Computed values

rVV10 gives a Mg atom occupying a Se lattice site (site 1 of 2) in gamma-gallium(II) selenide in R3m, rhombohedral (1 in 14) a theoretical gap between the highest occupied and lowest unoccupied levels of 0.000 eV. r2SCAN+D3(BJ) gives a neutral H interstitial in WMo3S6Se2 in Imm2 (24-atom cell) a theoretical gap between the highest occupied and lowest unoccupied levels of 0.000 eV. DFT-PBEsol predicts that a neutral Ga vacancy (site 1 of 2) in GaAl2As3 in Pm (24-atom cell) has a theoretical gap between the highest occupied and lowest unoccupied levels of 0.000 eV. DD-RSH-CAM predicts that an In atom occupying a Cd lattice site in BaCdOSe in P63mc, hexagonal (1 in 8) has a theoretical gap between the highest occupied and lowest unoccupied levels of 0.000 eV.